formula, space group, method, result
CaPdZn₂, "Pnma, #62", r²SCAN, average Ca Bader charge 1.38 e; average Pd Bader charge -1.10 e; average Zn Bader charge -0.14 e
rocksalt SrTe, -, r2SCAN+rVV10, average Sr Bader charge 1.49 e; average Te Bader charge -1.49 e
LaCu2GeN, Cmcm, r²SCAN, average La Bader charge 1.75 e; average Cu Bader charge 0.13 e; average Ge Bader charge -0.45 e; average N Bader charge -1.56 e
MnFeBr6, C2/c, r2SCAN+U+rVV10, average Mn Bader charge 1.42 e; average Fe Bader charge 1.47 e; average Br Bader charge -0.48 e
Sr₂PdSb₂, "C2/m, #12", r2SCAN+rVV10, average Sr Bader charge 1.39 e; average Pd Bader charge -0.83 e; average Sb Bader charge -0.98 e
Pd₅PtAg₆, "Immm, #71", r²SCAN, average Pd Bader charge -0.12 e; average Pt Bader charge -0.36 e; average Ag Bader charge 0.16 e
Hf₂ZrAu₄Sn₄, "I4̄2m, #121", r²SCAN, average Hf Bader charge 1.77 e; average Zr Bader charge 1.72 e; average Au Bader charge -1.53 e; average Sn Bader charge 0.21 e
Cs₂RbTiCl₆, "C2/m, #12", r2SCAN+U+rVV10, average Cs Bader charge 0.89 e; average Rb Bader charge 0.85 e; average Ti Bader charge 1.94 e; average Cl Bader charge -0.76 e
C₁₆H₁₁F₃O, "P1̄, #2", r2SCAN+rVV10, average C Bader charge 0.16 e; average H Bader charge 0.07 e; average O Bader charge -1.20 e; average F Bader charge -0.68 e
ordered Ba₀.₅Sr₀.₅Y₂CuO₅, "Pmc2₁, #26", r2SCAN+U, average Ba Bader charge 1.53 e; average Sr Bader charge 1.62 e; average Y Bader charge 2.19 e; average Cu Bader charge 1.07 e; average O Bader charge -1.40 e
BaMgPd₂Ga₂, "P3̄m1, #164", r²SCAN, average Ba Bader charge 1.25 e; average Mg Bader charge 1.59 e; average Pd Bader charge -1.22 e; average Ga Bader charge -0.20 e
V₆NiIr, "Pm3̄, #200", r²SCAN, average V Bader charge 0.66 e; average Ni Bader charge -1.45 e; average Ir Bader charge -2.48 e
Nb₂PtSe₂S₄, "C2/m, #12", r2SCAN+rVV10, average Pt Bader charge 0.06 e; average Nb Bader charge 1.86 e; average Se Bader charge -0.43 e; average S Bader charge -0.73 e
SrRh₂Ga₉, "P6/mmm, #191", r²SCAN, average Sr Bader charge 1.41 e; average Rh Bader charge -1.11 e; average Ga Bader charge 0.09 e
Sc₅SbS₄, "Immm, #71", r²SCAN, average Sc Bader charge 1.62 e; average Sb Bader charge -1.62 e; average S Bader charge -1.62 e
C2H10ClFeN6O3S2, P-1, r2SCAN+rVV10, average Cl Bader charge -0.76 e
PtAgAu2, P4/mmm, r²SCAN, average Pt Bader charge -0.20 e; average Ag Bader charge 0.34 e; average Au Bader charge -0.07 e
SrYAl₄, "F4̄3m, #216", r²SCAN, average Sr Bader charge 1.15 e; average Y Bader charge 1.43 e; average Al Bader charge -0.65 e
Te3Se, C2/m, r2SCAN+rVV10, average Te Bader charge 0.11 e; average Se Bader charge -0.33 e
Ba₄CaInAl₅, "P6̄m2, #187", r²SCAN, average Ba Bader charge 1.04 e; average Ca Bader charge 1.30 e; average In Bader charge -2.17 e; average Al Bader charge -0.66 e
Sr₃MoO₆, "P1, #1", r²SCAN, average Sr Bader charge 1.61 e; average Mo Bader charge 2.86 e; average O Bader charge -1.28 e
Rh₂CrAl, "P4/mmm, #123", r²SCAN, average Rh Bader charge -1.44 e; average Cr Bader charge 0.93 e; average Al Bader charge 1.96 e
InBr3, C2/m, r2SCAN+rVV10, average In Bader charge 1.53 e; average Br Bader charge -0.51 e
Rb₂Ga₂Se₃, "C2/m, #12", r2SCAN+rVV10, average Rb Bader charge 0.79 e; average Ga Bader charge 0.75 e; average Se Bader charge -1.02 e